Q: What does PBEsol on HSE06 geometries give for a Si vacancy defect adjacent to interstitial H (Vac_{Si}–H_{i}) in 4H-SiC (4H polytype, charge -2, spin 1/2, on the quasi-cubic site of Si, about C1 symmetry, nucleus: C with 3 Si at 1.78 to 1.79 Å, 3.39 Å from the atom with the most spin)?
A: The isotropic ¹³C hyperfine coupling a is 21.6 MHz, the axial ¹³C hyperfine coupling b (A∥ = a + 2b) is 11.2 MHz and the net spin on the atom (in its Voronoi cell) is 0.125 electrons.

Q: What does LAK on r2SCAN geometries give for an H atom (neighbours Zn at 1.57 Å (which has 3 O), In at 2.09 Å (6 O); nearest O at 2.26 and 2.45 Å) at an O vacancy holding one H (charge -1; as H on metal; the missing O was bonded to 1 In and 3 Zn; nearest metals In at 1.4 Å, Zn at 1.8 Å, Zn at 2.1 Å, Zn at 2.7 Å and Zn at 3.3 Å) in amorphous In-Zn oxide (In:Zn = 1:3) (remark: such values missed their lab check, which had only other elements; a learned potential made the glass; it may ionize in a larger cell; metals trap two of the electrons, and in HSE06 such forms are almost never as stable as charge +1)?
A: The quadrupole coupling C_Q of ²H is 0.067 MHz and the field-gradient asymmetry η is 0.32.

Q: What does rev-vdW-DF2 give for an ordered monolayer of the phosphonic acid C8H19O3P (R-PO(OH)2 → RPO3H* + ½ H2, R = octyl) on bare Cu(100) surface (coverage 4.51 molecules nm⁻², 2 per surface cell) (remark: not checked against measurements)?
A: The reaction energy per molecule (from the uncoated surface and the gas, negative if favourable) is -2.33 eV, the reaction energy per area (from the uncoated surface and the gas, negative if favourable) is -10.5 eV/nm² and the work function of the uncoated surface is 4.81 eV.

Task: estimate the HSE result for intact Ga–O bond near the amorphous HfO2/amorphous InGa3Zn2O8 interface (2.2 Å into the amorphous InGa3Zn2O8 from interface 1, total charge 0, reaction: Ga-O + HF → Ga-F + H-O) (remark: one path at one site in one model; the bonds that change differ from those named; an end point may not be fully relaxed; the path dips below its start; the path dips below its end; the products have a lower arrangement; not checked against measurements).
Answer: reaction energy (final less initial state) 0.21 eV